compound	case	functional	remark	partial charge of the attacked yttrium from Bader analysis [e]	Bader effective charge of the departing O atom [e]
amorphous-phase Y2O3	reaction Y-O + HF → Y-F + H-O of one molecule with one Y-O bond, at one 2.32 Å bond picked for a low transition state, with the attacked Y bonded to 6 O, and the leaving O to 3 Y at angles of 96° and 131° to the bond, before the molecule comes	r2SCAN+rVV10	a learned potential made the glass	2.19	-1.45